Ta in fcc Ir (at the Σ7 (321)[-111] STGB), replacing Ir, 3.62 solute atoms per nm²; PBEsol + Landauer transport (remark: the same calculation in r2SCAN missed its lab check on pure metals' clean boundaries; may not be converged); increase in resistance-area product over the clean boundary 0.103 fΩ m²; areal resistance 0.827 fΩ m²; average electron reflection coefficient 62.5 %; Landauer G/A 0.7559 ×10¹⁵ S/m²
O at the Σ9 (221)[1-10] symmetric tilt grain boundary in bcc W, interstitial, 1.11 solute atoms per nm²; PBEsol + Landauer transport (remark: the same calculation in r2SCAN missed its lab check on pure metals' clean boundaries; may not be converged); increase in resistance-area product over the clean boundary 0.020 fΩ m²; areal resistance 1.70 fΩ m²; average electron reflection coefficient 60.9 %; Landauer G/A 0.3586 ×10¹⁵ S/m²